Calculated properties

Q: What does r2SCAN give for La3Ir2Sn7 (Cmmm)?
A: The mean Bader basin volume (La) is 23.8 Å³, the mean Bader basin volume (Ir) is 26.2 Å³ and the mean Bader basin volume (Sn) is 26.5 Å³.

Task: estimate the r2SCAN result for monoclinic intermetallic Sc8IrSn2 (C2/m, no. 12).
Answer: mean Bader basin volume (Sc) 16.0 Å³, mean Bader basin volume (Ir) 42.0 Å³ and mean Bader basin volume (Sn) 40.6 Å³

Q: What does r2SCAN+rVV10 give for hexagonal barium sulfide (BaS) (P63/mmc, no. 194)?
A: The mean Bader basin volume (Ba) is 28.4 Å³ and the mean Bader basin volume (S) is 35.8 Å³.

Q: What does r2SCAN give for orthorhombic scandium cobalt telluride (Sc6Co2Te) (Immm, no. 71)?
A: The mean Bader basin volume (Sc) is 15.4 Å³, the mean Bader basin volume (Co) is 27.0 Å³ and the mean Bader basin volume (Te) is 38.4 Å³.

Q: What does r2SCAN+rVV10 give for orthorhombic AgGeO3 (Pmma, no. 51)?
A: The mean Bader basin volume (Ag) is 16.3 Å³, the mean Bader basin volume (Ge) is 8.0 Å³ and the mean Bader basin volume (O) is 13.2 Å³.

Task: estimate the r2SCAN result for GdBO3 (C2/c).
Answer: mean Bader basin volume (Gd) 14.1 Å³, mean Bader basin volume (B) 1.2 Å³ and mean Bader basin volume (O) 13.8 Å³

Q: What does r2SCAN give for Sr2SnSi (Amm2)?
A: The mean Bader basin volume (Sr) is 22.1 Å³, the mean Bader basin volume (Sn) is 42.4 Å³ and the mean Bader basin volume (Si) is 38.9 Å³.

Q: What does r2SCAN give for cubic cobalt gold sulfide (Co5AuS8) (F-43m, no. 216)?
A: The mean Bader basin volume (Au) is 21.9 Å³, the mean Bader basin volume (Co) is 9.9 Å³ and the mean Bader basin volume (S) is 18.4 Å³.

Q: What does r2SCAN give for BaAgInSn2 (I-4m2)?
A: The mean Bader basin volume (Ba) is 29.5 Å³, the mean Bader basin volume (Ag) is 25.7 Å³, the mean Bader basin volume (In) is 26.8 Å³ and the mean Bader basin volume (Sn) is 31.8 Å³.

Q: What does r2SCAN give for orthorhombic intermetallic Ag5Sn3 (Cmcm, no. 63)?
A: The mean Bader basin volume (Ag) is 19.3 Å³ and the mean Bader basin volume (Sn) is 23.3 Å³.

Q: What does r2SCAN give for tetragonal titanium nickel silicide (Ti2Ni9Si) (P4/mmm, no. 123)?
A: The mean Bader basin volume (Ti) is 8.8 Å³, the mean Bader basin volume (Ni) is 11.6 Å³ and the mean Bader basin volume (Si) is 11.0 Å³.

Task: estimate the r2SCAN result for Hf3Ti3NiSb2 (P-62m).
Answer: mean Bader basin volume (Hf) 17.6 Å³, mean Bader basin volume (Ti) 12.7 Å³, mean Bader basin volume (Ni) 21.1 Å³ and mean Bader basin volume (Sb) 29.5 Å³

Task: estimate the r2SCAN+rVV10 result for C16H13IN2O (P-1).
Answer: mean Bader basin volume (C) 9.9 Å³, mean Bader basin volume (H) 6.0 Å³, mean Bader basin volume (O) 14.9 Å³, mean Bader basin volume (N) 13.1 Å³ and mean Bader basin volume (I) 46.8 Å³

Task: estimate the r2SCAN result for hexagonal intermetallic CaCdSn (P-62m, no. 189).
Answer: mean Bader basin volume (Ca) 15.4 Å³, mean Bader basin volume (Cd) 26.1 Å³ and mean Bader basin volume (Sn) 37.9 Å³

Q: What does r2SCAN give for monoclinic intermetallic Zr2AuGa2 (C2/m, no. 12)?
A: The mean Bader basin volume (Zr) is 16.1 Å³, the mean Bader basin volume (Au) is 23.9 Å³ and the mean Bader basin volume (Ga) is 18.8 Å³.

Task: estimate the r2SCAN result for monoclinic calcium plutonium sulfide (Ca5PuS6) (C2/m, no. 12).
Answer: mean Bader basin volume (Ca) 13.4 Å³, mean Bader basin volume (Pu) 21.7 Å³ and mean Bader basin volume (S) 31.7 Å³

Q: What does r2SCAN give for orthorhombic intermetallic Sr3Ca4Au4 (Immm, no. 71)?
A: The mean Bader basin volume (Sr) is 22.7 Å³, the mean Bader basin volume (Ca) is 17.7 Å³ and the mean Bader basin volume (Au) is 50.0 Å³.

Q: What does r2SCAN+U give for monoclinic U3K4Si4O17 (C2/m, no. 12)?
A: The mean Bader basin volume (K) is 22.1 Å³, the mean Bader basin volume (U) is 16.2 Å³, the mean Bader basin volume (Si) is 2.8 Å³ and the mean Bader basin volume (O) is 18.1 Å³.

Q: What does r2SCAN give for orthorhombic hafnium gold carbide (Hf2AuC) (Cmcm, no. 63)?
A: The mean Bader basin volume (Hf) is 13.3 Å³, the mean Bader basin volume (Au) is 23.7 Å³ and the mean Bader basin volume (C) is 13.9 Å³.

Task: estimate the r2SCAN result for orthorhombic CsNa2Y2BO11P2 (Cmcm, no. 63).
Answer: mean Bader basin volume (Cs) 37.8 Å³, mean Bader basin volume (Na) 8.4 Å³, mean Bader basin volume (Y) 12.3 Å³, mean Bader basin volume (B) 1.6 Å³, mean Bader basin volume (P) 2.8 Å³ and mean Bader basin volume (O) 17.1 Å³

Q: What does r2SCAN give for tetragonal niobium iron boride (NbFe2B2) (I4/mmm, no. 139)?
A: The mean Bader basin volume (Nb) is 12.0 Å³, the mean Bader basin volume (Fe) is 9.9 Å³ and the mean Bader basin volume (B) is 9.2 Å³.

Task: estimate the r2SCAN+rVV10 result for orthorhombic C18H10N2S2 (Pmn21, no. 31).
Answer: mean Bader basin volume (C) 10.1 Å³, mean Bader basin volume (H) 6.5 Å³, mean Bader basin volume (N) 16.9 Å³ and mean Bader basin volume (S) 25.7 Å³

Task: estimate the r2SCAN result for tetragonal intermetallic Sr4Zn3In (I4/mmm, no. 139).
Answer: mean Bader basin volume (Sr) 22.1 Å³, mean Bader basin volume (Zn) 36.8 Å³ and mean Bader basin volume (In) 45.2 Å³

Task: estimate the r2SCAN result for hexagonal intermetallic CaPd4In6 (P-6m2, no. 187).
Answer: mean Bader basin volume (Ca) 15.8 Å³, mean Bader basin volume (Pd) 22.0 Å³ and mean Bader basin volume (In) 20.9 Å³

Task: estimate the r2SCAN result for monoclinic lanthanum beryllium oxide (La2Be2O5) (C2/c, no. 15).
Answer: mean Bader basin volume (La) 17.4 Å³, mean Bader basin volume (Be) 1.4 Å³ and mean Bader basin volume (O) 13.1 Å³

Task: estimate the r2SCAN result for CsZr2(PO4)3 (R-3c).
Answer: mean Bader basin volume (Cs) 34.2 Å³, mean Bader basin volume (Zr) 10.1 Å³, mean Bader basin volume (P) 2.7 Å³ and mean Bader basin volume (O) 16.7 Å³

Q: What does r2SCAN give for Ti5Ni4Zn (P4/mmm)?
A: The mean Bader basin volume (Ti) is 10.7 Å³, the mean Bader basin volume (Ni) is 16.6 Å³ and the mean Bader basin volume (Zn) is 19.1 Å³.

Task: estimate the r2SCAN+rVV10 result for tetragonal cerium antimonide (CeSb) (P4/mmm, no. 123).
Answer: mean Bader basin volume (Ce) 23.1 Å³ and mean Bader basin volume (Sb) 34.5 Å³

Q: What does r2SCAN give for hexagonal intermetallic Mg2CuIn (P63/mmc, no. 194)?
A: The mean Bader basin volume (Mg) is 7.7 Å³, the mean Bader basin volume (Cu) is 30.6 Å³ and the mean Bader basin volume (In) is 30.6 Å³.

Task: estimate the r2SCAN result for cubic strontium niobium oxide (Sr3Nb4O12) (Im-3, no. 204).
Answer: mean Bader basin volume (Sr) 15.9 Å³, mean Bader basin volume (Nb) 9.4 Å³ and mean Bader basin volume (O) 13.9 Å³

Task: estimate the r2SCAN+rVV10 result for hexagonal strontium platinum antimonide (SrPtSb) (P-6m2, no. 187).
Answer: mean Bader basin volume (Sr) 19.3 Å³, mean Bader basin volume (Pt) 30.6 Å³ and mean Bader basin volume (Sb) 30.0 Å³

Q: What does r2SCAN give for hexagonal Hf4GePN2 (P-6m2, no. 187)?
A: The mean Bader basin volume (Hf) is 12.8 Å³, the mean Bader basin volume (Ge) is 23.1 Å³, the mean Bader basin volume (P) is 20.3 Å³ and the mean Bader basin volume (N) is 12.4 Å³.